Calculated properties

We ran hybrid DFT (HSE06) on the (01-15) surface plane of delafossite SmCuO2 (top layer half a plane of Cu, then SmO2, from the bulk band edges) (remark: 4f levels left out) and found that its ionisation energy is 5.14 eV.

We ran r²SCAN with HSE06 band edges on substitutional vanadium on the copper site in Cu2HgSiSe2S2 (space group Fmm2) (optimal growth conditions for forming the defect) (remark: further charges may be stable) and found that its defect formation energy ΔHD,q (q = +2, EF = EV) is 0.48 eV and its defect formation energy ΔHD,q (q = +1, EF = EV) is 1.09 eV.

When the point defect Se(i) in Zn2SnSe4 (space group I-4) is calculated with r²SCAN+rVV10 with HSE06 band edges, the full width at half maximum of the emission band at 300 K for electron capture at charge +1 is 0.37 eV.

We ran DFT (r2SCAN) on the (100) surface plane of GeO2 (space group Pna2_1) (top layer O, then Ge, O and O) and found that its filled surface-state level above Ev is 0.96 eV, its depth of empty surface states below the conduction band minimum is 0.39 eV and its mean in-plane tensile surface stress is 2.0 N/m.